Formula  Symmetry  System  Functional  Remark  Result
SrTiVO5  C2/c  neutral v_{O} center (site 3 of 3), 32 atoms per supercell  HSE06  doubtful: differences from other cells or methods may come from unequal k-meshes, smearings or other settings  largest atomic spin magnetic moment 1.442 Bohr magnetons
ScTiAl6  P4/mmm  -  r2SCAN+SOC  -  DOS within ~0.4 eV of EF 0.390 states/eV per atom
RuOsPO5  C2/c  -  MACE-MPA-0 (machine-learned potential)  -  bulk modulus 115 GPa
La2FeCoCGe2  Cm  (010) surface, film thickness 6.0 Å  LDA  -  vacuum work function 3.68 eV
BaCaAs2  P-6m2  (11-20) surface, 11.8 Å film  r2SCAN+D4  doubtful  vacuum work function 2.80 eV
HfTiNb4Ga6  C2/m  -  PBEsol  -  DOS within ~0.4 eV of EF 0.476 states/eV per atom; shear modulus (VRH average) 52.14 GPa; VRH-averaged elastic modulus E 140.0 GPa; ω_max(Γ) of the simulation cell 269.5 cm^-1; ΔE_mix vs. Cmmm TiNb2Ga3 and Cmmm HfNb2Ga3 6.490 meV atom⁻¹; Voigt-Reuss-Hill Poisson ratio ν_VRH 0.342
Ba2HfO4  I4/mmm  Ta_{Hf} center, on 1 of 5 sublattice sites  r2SCAN  -  a-axis length 4.146 Å; lattice parameter c 13.45 Å; average bond length at the dopant site (6 nearest neighbors) 2.030 Å; volume change per atom -0.572 %
ZrCu2Ga  P6_3/mmc  Ti_{Zr} center, on 1 of 8 sublattice sites  PBEsol  -  substitution energy E_sub 0.59 eV
Mg2SnSiN4  I-4  Sb_{Si} center, doped at 1 in 4, biaxially strained by -1.5% in the (001) plane  HSE06  doubtful: it includes the strain energy of another functional's geometry  substitution energy E_sub 5.99 eV
HfZrSn  P-62m  (10-10) surface, film thickness 13.3 Å  PBEsol  -  E_surf 1.98 J/m2
PbSnSSe  Cm  (010) surface, 12.6 Å film  PBEsol  -  computed minimum direct band gap 1.246 eV
CaAu4Cd2  I4/mmm  -  PET-MAD-S 1.6 (machine-learned potential)  -  E_form -0.49 eV atom⁻¹
Al7P2As3Sb2  R3m  neutral V_{As} center (site 3 of 3), 56 atoms per supercell  LDA  doubtful: the moment doesn't fit the electron count, so bands are partly filled on this k-mesh  total spin magnetic moment of the cell 0.549 Bohr magnetons; largest atomic spin magnetic moment 0.111 Bohr magnetons
Pt2CuS4  P2/m  Cd_{Cu} center, on 1 of 4 sublattice sites  r2SCAN+D3(BJ)  -  substitution energy E_sub 0.11 eV
BaW4O12  Im-3m  Mo_{W} center, on 1 of 8 sublattice sites  r2SCAN  -  DOS within ~0.4 eV of EF 0.172 states/eV per atom
Rh3P2  C222  Bi substituting for P, 1 in 12  HSE06  -  substitution energy E_sub 1.76 eV
Li6NCl3  P-3m1  -  PET-OMat-S (machine-learned potential)  -  bulk modulus 38 GPa
CoAuSn6  R-3  -  r2SCAN  -  a-axis length 6.404 Å; lattice parameter c 16.18 Å
tolbachite (copper(II) chloride)  -  sheet, 3-layer  r2SCAN+D3(BJ)  -  mean NN distance 2.277 Å; height difference Δz between the highest and lowest atoms 14.20 Å; mean interlayer distance 5.733 Å
Ti6O  C2/m  Cl_{O} center, on 1 of 4 sublattice sites  r2SCAN  -  DOS within ~0.4 eV of EF 0.846 states/eV per atom
Ba4SrZn5  P4/mmm  (110) surface, film thickness 5.6 Å  PBEsol  -  DOS within ~0.2 eV of EF 1.158 states/eV per atom
Fe4IrAl5  -  (110) film, about 8 Å thick  HSE06  -  magnetic moment 1.05 μB/atom
La2Au4Ga3Si  C222  In_{Au} center (site 1 of 3), on 1 of 12 sublattice sites  vdW-DF3-opt2  doubtful: it includes the strain energy of another functional's geometry  substitution energy E_sub 0.38 eV
wolframite-type gallium niobate  -  (010) surface, film thickness 5.6 Å  WC  doubtful: the cells may differ in a second way, such as a distortion that only some of them made, so their differences needn't come from the stated change  computed electronic band gap 3.65 eV